First-principles data

Within HSE06 hybrid DFT, ScInW₂N₆ (Pm, monoclinic) ((100) in-plane biaxial strain of -3%) (remark: without LO-TO splitting) is found to have a maximum zone-center phonon frequency (no LO-TO splitting) of 1021 cm^-1. Within DFT (PBEsol), LiLa₂AuO₂Te₂ (P4̄m2, tetragonal) ((001) in-plane biaxial strain of -0.75%) (remark: without LO-TO splitting) is found to have a maximum zone-center phonon frequency (no LO-TO splitting) of 408 cm^-1. Within PET-OMat-S (machine-learned potential), NiCuZnAl (P4mm, tetragonal) (remark: without LO-TO splitting) is found to have a maximum zone-center phonon frequency (no LO-TO splitting) of 304 cm^-1. beta-BaZrP₂O₈ was studied in DFT (PBEsol) (remark: without LO-TO splitting), where its maximum zone-center phonon frequency (no LO-TO splitting) equals 1182 cm^-1.